Computed values

Crystal; Symmetry; Theory; Volume [Å³/atom]
RbK2Br3; P1; PET-OMAD-S+D3(BJ) (machine-learned potential); 35
Cd4As5P3; P1; DFT (r2SCAN); 26
NaCaNi4In4; P-1; HISS; 20
Co2AlSiGe2; P-4m2; DFT (PBEsol); 14